DFT results

r2SCAN on r2SCAN+rVV10 geometries gives a surface Ir atom (bonded to 9 Ir, and to 2 C of the adsorbate; 0.2 Å above the adsorbate-free surface's top heavy atom; one of 2 alike) beside the adsorbed product of the step Ru(EtCp)2 → Ru(EtCp)* + EtCp* on adsorbate-free Ir (111) facet (θ = 0.98 nm⁻²) (remark: the product may have lower forms) a Q_Bader of Ir (ground state) of 0.06 e and a final-state Bader charge of Ir, including the core-hole charge of -0.10 e.